Calculated properties

## 3C-SiC in F-43m, (110) surface, 12.3 Å film, hydrogen-capped
r²SCAN+D4 results
remark: doubtful: it includes the strain energy of another functional's geometry
surface energy relative to the bulk and H2 molecules: 0.115 J/m²

## (010) AlGa4InN6 surface in Cm, no. 8, 4.9 Å thick film
r²SCAN+D3(BJ)-ATM results
surface energy: 2.11 J/m2

## Zn4CdMgS4Se2 in C222, no. 21
DFT-PBEsol results
remark: doubtful: it includes the strain energy of another functional's geometry
energy of mixing from MgZn2S2Se and CdZn2S2Se in the I-4m2 structure: -0.454 meV/atom

## Ti2CN in Pmmm, no. 47, point defect Zr(Ti) (next to 6 N), doped with 16.7% zirconium
DFT-PBEsol results
density of states within about 0.4 eV of the Fermi level: 0.298 states/eV per atom

## (10-10) wurtzite zinc(II) oxide surface, 5.7 Å thick film
MACE-MPA-0 (machine-learned potential) results
surface energy: 0.81 J/m2

## MgZn3Sn2Si2N8 in C2
PET-MAD-S 1.6 (machine-learned potential) results
volume: 11.9 Å³/atom

## (010) Ga4InAs3Sb2 surface in Cm, no. 8, 8.4 Å thick film
PET-OMAD-S (machine-learned potential) results
surface energy: 0.53 J/m2

## ordered InSe0.5S0.5 in Cm, no. 8, sheet, 1 ML
revPBE+D3(BJ) results
remark: doubtful: it includes the strain energy of another functional's geometry
formation energy: -0.47 eV/atom